Calculated properties

[r2SCAN+rVV10] triclinic Sr2C7P (P-1): E_form = -0.39 eV per atom
[r2SCAN] cubic AlPtIrLi (F-43m): E_form = -0.84 eV per atom
[r2SCAN] orthorhombic Cu2CaSiSe4 (I222): E_form = -0.78 eV per atom
[r2SCAN] orthorhombic RbSbSiO5 (Pna2_1): E_form = -2.29 eV per atom